First-principles data

Crystal & Symmetry & Functional & Remark & Electron effective mass [m_e] \\
\hline
C$_2$SiTi & P3m1 & r²SCAN+rVV10 & doubtful & 0.29 \\